Within r2SCAN with half a core hole, an O atom (neighbours Zn at 1.98 Å (which has 4 O), In at 2.13 Å (6 O), In at 2.19 Å (6 O), In at 2.23 Å (5 O)) in In-Ga-Zn oxide (amorphous, 3:1:2 metal atomic ratio) (quenched structure 2, no defects, broadening of 1 eV, energy axis shifted so the ZnO peak matches experiment) (remark: such values missed their lab check; a learned potential made the glass) is found to have an oxygen K-edge photoabsorption onset (defined by σ reaching 0.25 Mb) of 531.99 eV, an O K-edge absorption centroid position in the 528–548 eV window of 538.50 eV and an E_peak of the O K-edge absorption (single peak) of 539.2 eV.

The reaction OH* + aniline → NHPh* + H2O on a-HfO₂ slab with 6.7 surface OH per nm² (1.19 nm² supercell) was studied in r2SCAN+rVV10 (remark: one patch of a glass that a learned potential made), where its bond distance of the new Hf-N bond in the final state equals 2.12 Å.

Within PBEsol, Cu/Ir(111) (single Cu adatom, 0.25 ML C) (remark: not checked against measurements; the added element's arrangement is assumed) is found to have a hopping barrier along the easiest diffusion direction of 0.842 eV.

gaseous MgH(NEtMe) (name: (ethylmethylamido)hydridomagnesium) was studied in ωB97X-D3(BJ), where its distance from central Mg to ligand H equals 1.700 Å, its R_Mg–N equals 1.904 Å and its ∠H–Mg–N equals 177 °.

the gas-phase ion-pair formation e⁻ + GeH(NMe2) → Ge(NMe2)⁺ + H⁻ + e⁻ was studied in r2SCAN-D4//ωB97X-D3(BJ) (remark: not checked against measurements), where its thermochemical threshold Eth(0 K) equals 8.76 eV.

Within binary-encounter-Bethe (BEB) theory on Hartree-Fock orbitals with an ωB97M-V threshold, gaseous SbF2Br (name: bromodifluoroantimony) (remark: not checked against measurements) is found to have a total ionization cross section at an incident electron energy of 100 eV of 8.69 Å², a total ionization cross section at an incident electron energy of 200 eV of 7.11 Å², a total ionization cross section at an incident electron energy of 500 eV of 4.30 Å² and a total ionization cross section at an incident electron energy of 1000 eV of 2.65 Å².

A surface Zn atom (bonded to 3 O, and to N of the adsorbate; 1.5 Å below the adsorbate-free surface's top heavy atom) beside intact adsorbed HfCp(NMe2)3 on bare amorphous InGaZnO4 (coverage 0.86 per nm²) was studied in r2SCAN+rVV10 (remark: one small patch, and a learned potential made the glass), where its distance from Zn to its nearest bonded O neighbour equals 1.95 Å, its max. Zn-O bond distance equals 2.09 Å and its r(Zn_surf–N_ads) equals 2.06 Å.

the conversion of adsorbed CHCHCHC and adsorbed oxygen into adsorbed CCHCHC and adsorbed OH on Mo(110) was studied in RPBE//rev-vdW-DF2 (remark: not checked against measurements), where its reaction energy relative to isolated adsorbed species, without coadsorbate interactions equals 0.80 eV.